Computed values

With r2SCAN meta-GGA, we obtain for Si: the Si(001) surface with 4 Cl and 2 Si added, structure 7795db an energy from the start of -2.22 eV.
With PBEsol, we obtain for HfO2: polar orthorhombic HfO2 with 1 C and 1 Zr added, and 1 Hf and 2 O removed, in charge state +2, structure b40c4b an energy from the start of 0.71 eV.
Calculations on ZrO2: monoclinic ZrO2 with 2 H added, structure 0525fc with PBEsol yield an energy from the start of -1.84 eV.
Calculations on SiO2: α-quartz with 1 N, 2 Na and 2 H added, and 1 O removed, in charge state +1, structure c52764 with PBEsol yield an energy from the start of -1.53 eV.